compound  system  theory  remark  mean bond length of O bound to 2 cations (at the face with the lower vacuum level) [Å]  mean Bader charge of O bound to 2 cations (at the face with the lower vacuum level) [e]  mean bond length of O bound to 3 cations (at the face with the lower vacuum level) [Å]  mean Bader charge of O bound to 3 cations (at the face with the lower vacuum level) [e]  mean bond length of peroxide O bound to 2 cations (at the face with the lower vacuum level) [Å]  mean Bader charge of peroxide O bound to 2 cations (at the face with the lower vacuum level) [e]
a free-standing (-101) film of 8 cation layers cut from monoclinic (P21/c) Hf0.5Zr0.5O2  Hf and Zr in alternate planes, with 1 × (O added as a peroxide) on each face per 35 Å² cell  r2SCAN+rVV10  not checked against measurements  1.99  -1.23  2.07  -1.30  2.21  -0.69